Computed values

formula & symmetry & system & method & remark & result \\
\hline
BaMg$_{9}$Al$_{3}$ & P-1, no. 2 & neutral native Mg interstitial, 26-atom simulation cell & PBEsol & - & density of states N(E) averaged over approximately E$_{F}$ ± 0.4 eV 0.393 states/eV per atom \\
TiCo$_{2}$P$_{2}$ & P-3m1, no. 164 & Fe-on-Co substitution, 8.33% Fe-doped & PBEsol & - & density of states N(E) averaged over approximately E$_{F}$ ± 0.4 eV 0.744 states/eV per atom \\
CoAl & P3m1 & - & BLYP & - & density of states N(E) averaged over approximately E$_{F}$ ± 0.4 eV 0.847 states/eV per atom; degree of spin polarisation around E$_{F}$ -32.84 %; largest atomic spin magnetic moment 1.693 μB \\
AgCu$_{3}$Al$_{6}$ & P3m1, no. 156 & Sn-on-Al substitution (site 4 of 6), 1-in-24 replacement & SOGGA & - & density of states N(E) averaged over approximately E$_{F}$ ± 0.4 eV 0.287 states/eV per atom \\
RuPtAl$_{2}$ & P4/mmm, no. 123 & Ni-on-Pt substitution, 1-in-8 replacement & optPBE-vdW & - & density of states N(E) averaged over approximately E$_{F}$ ± 0.4 eV 0.210 states/eV per atom \\
CsCl-type TiRu & - & Er-on-Ti substitution, 1-in-16 replacement & SOGGA & - & density of states N(E) averaged over approximately E$_{F}$ ± 0.4 eV 0.415 states/eV per atom; degree of spin polarisation around E$_{F}$ -30.85 %; M$_{tot}$ per cell 2.753 μB; largest atomic spin magnetic moment 2.707 μB \\
La$_{2}$Pd$_{3}$AgGe$_{4}$ & P-4m2, no. 115 & - & HSE06 & - & density of states N(E) averaged over approximately E$_{F}$ ± 0.4 eV 0.387 states/eV per atom \\
monoclinic Nb$_{6}$C$_{5}$ & C2/m, no. 12 & - & r2SCAN & - & density of states N(E) averaged over approximately E$_{F}$ ± 0.4 eV 0.339 states/eV per atom \\
tungsten & Pm-3n, no. 223 & - & GAM & - & density of states N(E) averaged over approximately E$_{F}$ ± 0.4 eV 0.396 states/eV per atom \\
Y$_{5}$Ge$_{3}$ & P6$_{3}$/mcm, no. 193 & - & HSE06 & - & density of states N(E) averaged over approximately E$_{F}$ ± 0.4 eV 0.412 states/eV per atom \\
La6RhTe2 & P-62m & Br substituting for Te, 16.7% Br & r2SCAN & - & density of states N(E) averaged over approximately E$_{F}$ ± 0.4 eV 0.968 states/eV per atom \\
Ta$_{2}$CrSe$_{4}$Te$_{2}$ & P3m1, no. 156 & Cl-on-Se substitution (site 4 of 4), 25% Cl-doped & r2SCAN+rVV10 & not the ground state; doubtful & density of states N(E) averaged over approximately E$_{F}$ ± 0.4 eV 0.397 states/eV per atom \\
FeAl6 & Cmcm & - & r2SCAN & - & density of states N(E) averaged over approximately E$_{F}$ ± 0.4 eV 0.307 states/eV per atom \\
palladium(II) bromide & P4$_{2}$/mnm, no. 136 & Se-on-Br substitution, 12.5% Se-doped & HSE06 & - & density of states N(E) averaged over approximately E$_{F}$ ± 0.4 eV 0.316 states/eV per atom \\
YbPdPb & P-62m, no. 189 & Zr-on-Yb substitution, 1-in-9 replacement & OFR2 & doubtful & density of states N(E) averaged over approximately E$_{F}$ ± 0.4 eV 0.469 states/eV per atom \\
W$_{2}$RuCuAl$_{4}$ & Pmm2, no. 25 & - & r2SCAN+SOC & - & density of states N(E) averaged over approximately E$_{F}$ ± 0.4 eV 0.489 states/eV per atom \\
B20 PtAl & P2$_{1}$3, no. 198 & In-on-Pt substitution, 1-in-16 replacement & HSE06 & - & density of states N(E) averaged over approximately E$_{F}$ ± 0.4 eV 0.151 states/eV per atom \\
CaCu$_{4}$Al$_{7}$Pb & P1, no. 1 & middle dopant–dopant configuration & r2SCAN+rVV10+SOC & - & density of states N(E) averaged over approximately E$_{F}$ ± 0.4 eV 0.260 states/eV per atom \\
RhPd$_{2}$In$_{4}$ & I4/mmm, no. 139 & neutral antisite Rh on the In sublattice, 28-atom simulation cell & HSE06 & - & density of states N(E) averaged over approximately E$_{F}$ ± 0.4 eV 0.348 states/eV per atom \\
Ba$_{3}$Au$_{4}$Cu$_{2}$ & C2/m, no. 12 & - & HSE06 & - & density of states N(E) averaged over approximately E$_{F}$ ± 0.4 eV 0.327 states/eV per atom \\
MgTa$_{3}$Fe$_{8}$ & P3m1, no. 156 & neutral Fe vacancy (site 4 of 4), 36-atom simulation cell & TASK & - & density of states N(E) averaged over approximately E$_{F}$ ± 0.4 eV 0.608 states/eV per atom; degree of spin polarisation around E$_{F}$ -3.47 %; M$_{tot}$ per cell 43.31 μB; largest atomic spin magnetic moment 2.482 μB \\
Sr$_{2}$Zn$_{4}$InAl$_{3}$ & P-4m2, no. 115 & neutral Zn vacancy (site 2 of 3), 30-atom simulation cell & rev-vdW-DF2 & - & density of states N(E) averaged over approximately E$_{F}$ ± 0.4 eV 0.413 states/eV per atom \\
NiAs-type titanium monoselenide & P6$_{3}$/mmc, no. 194 & Mn-on-Ti substitution, 1-in-18 replacement & LDA & - & density of states N(E) averaged over approximately E$_{F}$ ± 0.4 eV 0.963 states/eV per atom; degree of spin polarisation around E$_{F}$ -2.77 %; M$_{tot}$ per cell 2.564 μB; largest atomic spin magnetic moment 3.487 μB \\
Nb$_{5}$Si$_{2}$P & Fmmm, no. 69 & As-on-P substitution, 1-in-4 replacement & PBEsol & - & density of states N(E) averaged over approximately E$_{F}$ ± 0.4 eV 0.518 states/eV per atom \\